Simulation summary

With r2SCAN+rVV10 with HSE06 band edges, we obtain for F-43m GaP(100) on R-3 BaSnF6(10-10) a valence offset (film less substrate) of 6.66 eV and a conduction offset (film less substrate) of 1.12 eV.

Calculations on orthorhombic SrSnO₃ (010) on cubic C (100) with r2SCAN+rVV10 yield a shortest distance across of 1.23 Å.